First-principles data

When Ba2MnO6Pd [R-3m] is calculated with r2SCAN+U, the mean Bader effective charge QB of Ba is 1.62 e, the mean Bader effective charge QB of Mn is 1.97 e, the mean Bader effective charge QB of Pd is 1.43 e and the mean Bader effective charge QB of O is -1.11 e.
We ran r²SCAN on Hf2Mn3Si4 [P2_1/c] and found that its E_f is -0.58 eV atom⁻¹.
We ran r²SCAN on CeGe3Rh [I4mm] and found that its average QTAIM atomic volume of Ce is 21.1 Å3, its average QTAIM atomic volume of Rh is 20.2 Å3 and its average QTAIM atomic volume of Ge is 18.7 Å3.
We ran r²SCAN on AgAlY3 [Cmcm] and found that its resistivity–mean free path product along the worst axis is 59.8 ×10⁻¹⁶ Ω m².
We ran r²SCAN on LaHfZn2 [P4/mmm] and found that its nearest-neighbour bond length d(Hf–Zn) is 2.83 Å and its nearest-neighbour bond length d(La–Zn) is 3.27 Å.
When O12Sc6W [R-3] is calculated with r²SCAN, the elastic constant C15 is 14.3 GPa.
When AuBa2P2Pd [P-6m2] is calculated with r2SCAN+rVV10, the reflectivity for light of wavelength 450 nm is 31 %, the reflectivity for light of wavelength 550 nm is 41 %, the reflectivity for light of wavelength 633 nm is 33 % and the reflectivity for light of wavelength 650 nm is 32 %.
When Ac2CoO5Rb [P4/mbm] is calculated with r2SCAN+U, the average QTAIM atomic volume of Rb is 23.2 Å3, the average QTAIM atomic volume of Co is 12.1 Å3, the average QTAIM atomic volume of Ac is 20.8 Å3 and the average QTAIM atomic volume of O is 14.4 Å3.
We ran r²SCAN on In4Pd2Y3 [P-6] and found that its optical absorption per unit volume of a small spherical particle in water between 400 and 700 nm is 14 μm²/μm³ and its optical absorption per unit volume of a small spherical particle in water between 700 and 1350 nm is 4.8 μm²/μm³.
When Mo2O15P4 [P2_1] is calculated with r2SCAN+U, the mean Bader effective charge QB of Mo is 2.72 e, the mean Bader effective charge QB of P is 3.92 e and the mean Bader effective charge QB of O is -1.41 e.
We ran r2SCAN+U on CsF6FeTl2 [P2_1/c] and found that its nearest-neighbour bond length d(Fe–F) is 1.95 Å, its nearest-neighbour bond length d(Tl–F) is 2.65 Å and its nearest-neighbour bond length d(Cs–F) is 2.91 Å.
When sanguite (Cl3CuK) is calculated with r²SCAN, the elastic constant C11 is 25.1 GPa, the elastic constant C12 is 10.9 GPa, the elastic constant C13 is 13.2 GPa, the elastic constant C22 is 38.9 GPa, the elastic constant C23 is 15.5 GPa and the elastic constant C33 is 27.2 GPa.
When Au2Ba5O2 [C2/m] is calculated with r2SCAN+rVV10, the real permittivity ε′ at 633 nm is -2.7 and the absorptive part ε2 of the complex permittivity for 633 nm light is 5.2.
When Na2In2SeS3 [C2] is calculated with r2SCAN+rVV10, the bulk modulus is 20.1 GPa.
We ran r2SCAN+rVV10 on C13H14Cl2N2O2RuS [P-1] and found that its average QTAIM atomic volume of N is 11.7 Å3, its average QTAIM atomic volume of H is 6.2 Å3, its average QTAIM atomic volume of Ru is 12.2 Å3, its average QTAIM atomic volume of C is 11.0 Å3, its average QTAIM atomic volume of O is 15.4 Å3 and its average QTAIM atomic volume of S is 15.2 Å3.
We ran r²SCAN on the 119Sn Mössbauer resonance in CuPd6Sn2 [P4_2/mnm] and found that its Sn Mössbauer shift δ (w.r.t. CaSnO3 or SnO2) is 1.42 mm/s, its electric quadrupole splitting at the tin nucleus is 0.33 mm/s, its electric field gradient Vzz at Sn is -4.02 ×10²¹ V/m² and its Sn quadrupolar asymmetry parameter ηQ is 0.07.
We ran r²SCAN on Ba2Ge6Sr [Immm] and found that its electric field gradient Vzz at Ba is -6.33 ×10²¹ V/m², its Ba quadrupolar asymmetry parameter ηQ is 0.32, its unsigned quadrupole coupling constant (QCC) of Ba is 36.1 MHz, its highest Ba NQR frequency is 18.4 MHz, its electric field gradient Vzz at Sr is -0.89 ×10²¹ V/m² and its Sr quadrupolar asymmetry parameter ηQ is 0.23.
We ran r²SCAN on FeGaMn14 [Cmmm] and found that its density of states at the Fermi level is 0.65 per eV per atom.
We ran r²SCAN on RuV7 [Im-3m] and found that its plasma frequency is 5.88 eV, its Fermi velocity vF (rms) is 3.77 ×10⁵ m/s, its ρ·λ is 5.91 ×10⁻¹⁶ Ω m² and its transport spin polarisation is -8 %.
When Al4SnS7 [Pc] is calculated with r²SCAN, the elastic constant C46 is 0.2 GPa.
We ran r²SCAN on Pd2AuF8 [C2/m] and found that its average QTAIM atomic volume of Pd is 12.8 Å3, its average QTAIM atomic volume of Au is 18.1 Å3 and its average QTAIM atomic volume of F is 14.2 Å3.
When AgCsF6Pt [P312] is calculated with r²SCAN, the ΔE_hull is 27 meV per atom, the atomisation energy per atom is 3.51 eV atom⁻¹, the D_calc is 4.78 g/cm^3 and the DFT+SOC formation energy is -1.915 eV atom⁻¹.
When AuInMg2 [P4/mmm] is calculated with r²SCAN, the cell volume per atom is 20.1 Å³/atom.
We ran r²SCAN on IrLa3Rh [C2/m] (remark: metallic, and in good metals electrons carry most of the heat) and found that its K/μ is 3.19, its compressional wave velocity is 3.18 km s⁻¹, its speed of sound (transverse waves) is 1.49 km s⁻¹, its mean acoustic wave velocity is 1.68 km s⁻¹, its ΘD is 161 K and its lower limit of lattice thermal conductivity is 0.36 W m-1 K-1.
We ran r²SCAN on NbPt9Al2 [P4/mmm] and found that its plasma frequency is 2.73 eV, its Fermi velocity vF (rms) is 3.26 ×10⁵ m/s, its ρ·λ is 23.6 ×10⁻¹⁶ Ω m², its minimum plasma frequency is 2.71 eV, its maximum plasma energy ħω_p is 2.76 eV and its ρλ product along the best axis is 23.3 ×10⁻¹⁶ Ω m².
When LaGaSn [Cc] is calculated with r²SCAN, the cell volume per atom is 26.9 Å³/atom.
We ran r²SCAN on Mn2Pd8Sb [C2/m] and found that its magnitude of the Mn spin magnetic moment with spin-orbit coupling is 4.13 Bohr magnetons.
We ran r²SCAN on F7Hg3K [C2/m] and found that its computed min. direct gap is 1.87 eV and its bandgap calculated with spin–orbit coupling (SOC) is 1.51 eV.
When Ir8MgY3 [R3m] is calculated with r²SCAN, the density of states at the Fermi level is 0.80 per eV per atom.
When Au12Pd3Pt [P4/mmm] is calculated with r²SCAN, the Fermi-level density of states g(EF) in the presence of SOC is 0.37 per eV per atom.
We ran r²SCAN on Ti3GeN [Cmcm] and found that its average QTAIM atomic volume of Ti is 10.8 Å3, its average QTAIM atomic volume of Ge is 22.8 Å3 and its average QTAIM atomic volume of N is 11.6 Å3.
When half-Heusler CoMnTe is calculated with r²SCAN, the real permittivity ε′ at 633 nm is 11 and the absorptive part ε2 of the complex permittivity for 633 nm light is 12.